First-principles data

| Compound | Space group | System | Method | Remark | Result |
|---|---|---|---|---|---|
| SiO2 on Si0.5Ge0.5(001) biaxially strained to the Si lattice constant | - | Si dangling bond (backed by two Si and one Ge, a model of the Pb1 centre) (charge 0; spin moment 1 μB; 1.0 Å into the Si0.5Ge0.5 from the interface; nearest its centre are Si at 0.0 Å, Si at 2.3 Å and Si at 2.3 Å) in a stack | PBEsol on HSE06 geometries | atoms' shifts narrowly missed their lab check; one small model of the interface; the alloy is an ordered stand-in | initial-state Si 2p binding-energy shift caused by the defect (one atom 0.0 Å from the defect's centre) 0.18 eV; initial-state Si 2p binding-energy shift caused by the defect (mean over 2 atoms 2.3 Å from the defect's centre) 0.03 eV; initial-state Ge 2p binding-energy shift caused by the defect (one atom 2.4 Å from the defect's centre) 0.03 eV; initial-state O 1s binding-energy shift caused by the defect (mean over 2 atoms 3.3 Å from the defect's centre, the lower in value of 2 sorts there) -0.04 eV; initial-state O 1s binding-energy shift caused by the defect (one atom 3.3 Å from the defect's centre, the higher in value of 2 sorts there) 0.04 eV; initial-state O 1s binding-energy shift caused by the defect (one atom 3.4 Å from the defect's centre) -0.01 eV |
| ZnO(0001) (wurtzite, hydroxylated, bridging OH 5.6/nm²) | - | band of the bend of OH bonded to three Zn (the lower in wavenumber of 2 such; one mode per cell) at the reacting site before the step O-H* + HfCl4 → O-HfCl3* + HCl, 1.1 nm² cell | rev-vdW-DF2 | such values missed their lab check in r2SCAN+rVV10; the slab has an unscreened polarization field; less sure, as it couples to atoms that were held | harmonic wavenumber 412 cm-1 |
| diffusion of the pair of substitutional Nb and a vacancy on Al sites along the Σ5 (310)[001] symmetric tilt grain boundary in L12 Al3Sc | - | - | r2SCAN | not checked against measurements | migration barrier (along [001]) 2.09 eV; migration barrier (along [1-30]) 3.78 eV; migration barrier in the easiest direction minus the bulk's 0.73 eV; migration barrier in the easiest direction minus the bulk's, plus the segregation energy -1.84 eV |
| isolated Co adatom on a 1T-PtS2 monolayer | - | - | PBEsol | the same calculation in r2SCAN+rVV10 missed its lab check on metal adatoms | adsorption energy from the free atom (negative if bound) -3.361 eV |
| product complex of the gas-phase ligand exchange Hf(N(CH3)2)4 + SiH2Cl2 → Hf(N(CH3)2)3Cl + SiH2ClN(CH3)2 | - | singlet | PW6B95-D3(BJ)//ωB97X-D3(BJ) | not checked against measurements | enthalpy at 298 K relative to the separated reactants -143.0 kJ/mol |
| reduction half-reaction [TiOCl(H2O)4]⁺ + H⁺ + e⁻ ⇌ [TiCl(OH)(H2O)4]⁺ in aqueous solution | - | - | r2SCAN-D4/SMD//B3LYP-D4 with 12 explicit outer waters | the method's mean absolute error on like measurements is 0.30 V | standard reduction potential vs SHE -0.47 V |
| splitting of the SiH-Si bond by HF2⁻ beneath the dimer of a water-solvated nine-atom Si(100) cage with dangling bonds saturated by hydrogen | - | 3 further explicit waters, etchant at 1 mol/L, associative path | ωB97M-V/C-PCM//B3LYP-D4 | this method missed its lab check | Gibbs energy of the reactant complex relative to the separated reactants (25 °C) 36.0 kJ/mol; Gibbs energy of the first transition state relative to the separated reactants (Si-F forms and 2 H transfers, 25 °C) 72.5 kJ/mol; Gibbs energy of the intermediate relative to the separated reactants (adduct, 25 °C) 60.7 kJ/mol; Gibbs energy of the second transition state relative to the separated reactants (Si-Si breaks and H transfer, 25 °C) 108.3 kJ/mol; Gibbs energy of the product complex relative to the separated reactants (25 °C) -52.9 kJ/mol |
| Al(CH3)2Cl_ad on the IrAl(110) facet terminated by both Al and Ir and already bearing F adatoms at an areal density of 9.8 nm⁻² | - | 1.02 nm² cell | rev-vdW-DF2 | this method missed its lab check on clean surfaces; the surface itself rearranges; the layer rearranges into a higher form than its reference, and a lower one may exist; an adsorbed state may be short-lived; it may split as it lands; the layer has a lower arrangement that the search missed; the search may have missed a lower arrangement of the layer; may include a further rebuilding of the surface | adsorption energy (negative if bound) -2.53 eV; change in adsorption energy from the clean surface (positive if weaker) -0.60 eV |
| carbon | Fd-3m, No. 227 | B_C–S_C center, charge 0, spin 1/2, about Cs symmetry, nucleus: C with 4 C at 1.53 to 1.56 Å, 2.47 Å from the atom with the most spin, mean of 2 alike | HSE06 | - | isotropic ¹³C hyperfine coupling a 42.3 MHz; axial ¹³C hyperfine coupling b (A∥ = a + 2b) 0.95 MHz; net spin on the atom (in its Voronoi cell) 0.021 electrons; net s spin on the atom (in its PAW sphere) 0.005 electrons; net p spin on the atom (in its PAW sphere) 0.001 electrons |
| OH/H-terminated Si(100)-(2×1) (one of each per dimer, all OH on the same side of the dimer row) | - | surface Si atom (bonded to H and 2 Si, and to C of the adsorbate; 1.4 Å below the adsorbate-free surface's top heavy atom) beside reacted C2H2 (inserted into a surface Si-Si bond), coverage 0.85 per nm² | PBEsol ΔSCF on r2SCAN+rVV10 geometries | the surface is metastable, as it has a lower form; other products may be lower | core-level Si 2p3/2 binding energy (from the vacuum level of the adsorbate-free surface, calibrated to one measured line) 104.05 eV; core-level Si 2p3/2 binding-energy shift (relative to the substrate's own line) 0.34 eV |
| the aqueous cleavage of the Si-Si bond of SiH(SiH3)2-SiH3 (a cluster model of silicon) by F⁻ | - | 4 further explicit waters, etchant at 1 mol/L, associative path | LC-ωPBE-D3(BJ)/SMD//B3LYP-D4 | this method missed its lab check | Gibbs energy of the reactant complex relative to the separated reactants (25 °C) 28.6 kJ/mol; Gibbs energy of the first transition state relative to the separated reactants (Si-F forms, 25 °C) 67.3 kJ/mol; Gibbs energy of the first intermediate relative to the separated reactants (adduct, 25 °C) 61.9 kJ/mol; Gibbs energy of the second intermediate relative to the separated reactants (with the bond broken and a new group on the center, 25 °C) 124.3 kJ/mol; Gibbs energy of the third intermediate relative to the separated reactants (with the bond broken and a new group on the center, 25 °C) 128.0 kJ/mol; Gibbs energy of the fourth transition state relative to the separated reactants (H transfer, 25 °C) 124.0 kJ/mol |
| β-Si3N4(0001) with 6.0 NH2/nm² and 6.0 NH/nm² | - | band of the bend of CH bonded to two C and Ru (mixed with the skeletal bend at CH bonded to two C and Ru; the 4th highest in wavenumber of 4 such; 6 modes per cell) at the reacting site after the step N-H* + Ru(EtCp)(dmpd) → N-Ru(EtCp)* + Hdmpd (dmpd = 2,4-dimethylpentadienyl), 1.5 nm² cell | PBEsol | not checked against measurements; the product may have lower forms; rough, from few k-points | infrared intensity (per cell, summed over both in-plane directions) 160 km/mol |
| adsorbed CH3CHCH2 on Al-terminated Ni2Al3(10-11) | - | - | rev-vdW-DF2 | - | shortest bond from adsorbate C to surface Al 2.02 Å; longest C-H bond length within the adsorbate 1.11 Å; longest C-C bond length within the adsorbate 1.54 Å |
| rhombohedral molybdenum disulfide | - | point defect Er_Mo | r2SCAN+rVV10 with HSE06 band edges | a charge may not be stable; an unsure finite-size correction; this method missed its lab check; 4f levels left out | transition level above valence band (-2/-3) 1.31 eV; transition level below conduction band (-2/-3) 0.12 eV |
| H adatom on Cp-covered Ir(111) (1.9 Cp nm⁻²) | - | 1.61 nm² cell | rev-vdW-DF2 | this method missed its lab check on clean surfaces; the layer has a lower arrangement that the search missed; the clean surface's cell may differ in width | change in adsorption energy from the clean surface (positive if weaker) -0.02 eV |
| isolated neutral Os–Ir atom pair | - | lowest electronic state found, positive if the Ir end is positive | scalar-relativistic r2SCAN | - | dipole moment (1.6 Å apart) 0.11 D; dipole moment (1.8 Å apart) -0.32 D; dipole moment (2 Å apart) -0.67 D |
| Al2SiO5 glass | - | reaction Al-O + HBr → Al-Br + H-O of one molecule with one Al-O bond, at one 1.92 Å bond picked for a low transition state and for a low product, with the attacked Al bonded to 5 O, and the leaving O to 3 Al at angles of 124° and 127° to the bond | rev-vdW-DF2 on r2SCAN+rVV10 geometries | the same calculation in r2SCAN+rVV10 missed its lab check on reaction energies; a learned potential made the glass; other bonds change too; the search is unsure in glasses with a metal | reaction energy (from the free gas and the empty glass, negative if favourable) -0.63 eV |
| gas-phase protolysis Pt(MeCp)(CH3)Cl2 + HCl → Pt(MeCp)Cl3 + CH4 | - | - | ωB97X-D3(BJ) | - | transition-state entropy at 298 K and 1 bar (relative to the separated reactants, singlet path, step 1 of 2) -148.9 J/(mol K); zero-point contribution to the transition-state enthalpy (relative to the separated reactants, singlet path, step 1 of 2) 2.0 kJ/mol |
| a free-standing (111) film of 5 cation layers cut from non-polar orthorhombic (Pbcn) Hf0.5Zr0.5O2 | - | indexed on a 4.9 × 5.7 × 5.2 Å cell, Hf and Zr in alternate planes, with 1 HF taken up on each face per 48 Å² cell | r2SCAN+rVV10 | not checked against measurements; it may have no barrier to the lower form; sensitive to the arrangement of H; only metastable | mean cation Bader charge in cation layer 1 (counted from the face with the higher vacuum level) 2.65 e; mean cation Bader charge in cation layer 2 (counted from the face with the higher vacuum level) 2.68 e; mean cation Bader charge in cation layer 3 (counted from the face with the higher vacuum level) 2.68 e; mean cation Bader charge in cation layer 4 (counted from the face with the higher vacuum level) 2.68 e; mean cation Bader charge in cation layer 5 (counted from the face with the higher vacuum level) 2.65 e |
| unsupported 6-cation-layer (001) slab cleaved from ferroelectric o-Hf0.5Zr0.5O2 (Pca21) | - | polar axis c, Hf and Zr in alternate planes, 1×2 cell, with 2 × (OH⁻ added on the positive face and H⁺ added on the negative face), doped with 1 Zn for Hf and 1 O vacancy per 53 Å² cell, dopants in the outermost cation layer at the polarization's positive face | r2SCAN+rVV10 | not checked against measurements; the doped film is only metastable | solution energy (taking up wurtzite ZnO and giving off monoclinic HfO2) 0.337 eV per Zn |
| hafnon (hafnium silicate) | - | Al_Si–Si_Hf center, charge -2, spin 1/2, about C1 symmetry, nucleus: Hf with 8 O at 2.07 to 2.25 Å, 3.15 Å from the atom with the most spin | HSE06 | - | net spin on the atom (in its Voronoi cell) 0.002 electrons; net d spin on the atom (in its PAW sphere) 0.001 electrons |
| w-aluminum nitride | - | Li_Al–Sc_Al center, charge +1, spin 3/2, about Cs symmetry, nucleus: Sc with 4 N at 2.03 to 2.08 Å, part of the defect, 3.02 Å from the atom with the most spin | r2SCAN on HSE06 geometries | transition-metal guests' couplings missed their lab check | isotropic ⁴⁵Sc hyperfine coupling a 1.65 MHz; axial ⁴⁵Sc hyperfine coupling b (A∥ = a + 2b) 1.68 MHz |
| amorphous In-Ga oxide (In:Ga = 1:5) | - | O atom (bonded to 1 In and 2 Ga; 1.75 Å from the defect) at an O vacancy (charge +2; the missing O was bonded to 3 Ga; nearest metals Ga at 1.6 Å, Ga at 2.4 Å, Ga at 3.1 Å, In at 3.3 Å and Ga at 3.6 Å) | r2SCAN | such values missed their lab check; a learned potential made the glass; includes a lasting rearrangement of the glass | quadrupole coupling C_Q of ¹⁷O 5.34 MHz; field-gradient asymmetry η 0.60 |
| alpha-quartz silica | - | S_O–Sn_Si center, charge +3, spin 1/2, about C1 symmetry, nucleus: S with 2 O at 1.55 Å, part of the defect and with the most spin | DD-PBE0 on HSE06 geometries | the sign means little, as η is near 1 | quadrupole coupling eQVzz/h of ³³S -31.9 MHz |
| O adatom on Cp-covered Ru(10-15) (1.8 Cp nm⁻²) | - | 1.69 nm² cell | rev-vdW-DF2 | this method missed its lab check on clean surfaces | formation energy (against H2O(g) and H2(g)) -0.90 eV |
| gallium arsenide | F-43m, No. 216 | Ge_As at the As core of the 30° Shockley partial dislocation, Burgers vector 1/6⟨112⟩, line along ⟨110⟩, glide plane (111), core structure: glide set, with its core atoms paired along the line, one defect per 16.0 Å of line | r2SCAN | this method missed its lab check in Si; includes the potential of a charged line, which depends on the cell | binding energy to the dislocation (positive if they attract, charge -1) 0.61 eV |
| OH-terminated α-Al2O3(0001) with 15.3 bridging OH nm⁻² | - | band of the Al-O stretch of OH bonded to two Al (mixed with the rock of CH3 bonded to Si; antisymmetric Si-C stretch of CH3 bonded to Si; one mode per cell) at the reacting site before the step O-SiMe3* + ZnEt2 → O-ZnEt* + SiMe3Et (earlier: SiMe3(NMe2) binds at O-H and loses NMe2 as HNMe2), 1.4 nm² cell | rev-vdW-DF2 | such values missed their lab check in r2SCAN+rVV10 | harmonic wavenumber 640 cm-1 |
| dimolybdenum carbide | Pbcn, No. 60 | bound O–vacancy pair, with the vacancy on the Mo site,, O next to 5 Mo and 2 C | r2SCAN | - | vibrational energy ħω of O in the fixed host (lowest of three modes) 50 meV; vibrational energy ħω of O in the fixed host (middle of three modes) 53 meV; vibrational energy ħω of O in the fixed host (highest of three modes) 64 meV |
| diamond-cubic Ge | Fd-3m | interstitial Cr, charge +1, 5 unpaired electrons, no free-carrier scattering, 1e20 defects/cm³ | r2SCAN + T-matrix and Boltzmann transport | this method missed its lab check on dopants that give free carriers; leaves out scattering by the defect's spin or reorientation | lattice thermal conductivity at 200 K 54.5 W/(m K); lattice thermal conductivity at 400 K 29.9 W/(m K); lattice thermal conductivity at 600 K 20.8 W/(m K) |
| a Ga vacancy with added H near the interface of Al2O3 on GaN(0001) | - | 0.8 Å into the GaN from interface 1, the Ga face, (0001), of GaN against Al2O3 | TASK | one site in one model; a metastable level in HSE06; includes a wider rearrangement of the stack; the same calculation in HSE06 missed its lab check | transition level above valence band of GaN (+2/+1) 2.22 eV |
| amorphous SrTiO3 | - | reaction Ti-O + NH3 → Ti-NH2 + H-O of one molecule with one Ti-O bond, at one 1.78 Å bond picked as typical, with the attacked Ti bonded to 4 O, and the leaving O to 1 Ti and 3 Sr at angles of 99°, 108° and 133° to the bond | rev-vdW-DF2 on r2SCAN+rVV10 geometries | not checked against measurements; a learned potential made the glass; other bonds change too; the search is unsure in glasses with a metal | energy of the molecule beside the bond before it reacts (relative to the free gas and the empty glass) 0.46 eV |
| otherwise H-covered InN(0001)-2×2 with N adatoms | - | reaction Cl* + H* → HCl(g) (recombinative desorption) at an adatom and the nearest rest atom (N-H and In-Cl), 1.30 nm² cell | rev-vdW-DF2//r2SCAN+rVV10 | r2SCAN+rVV10 missed its lab check on barriers; a structure isn't fully relaxed; no saddle was found | activation barrier 3.86 eV |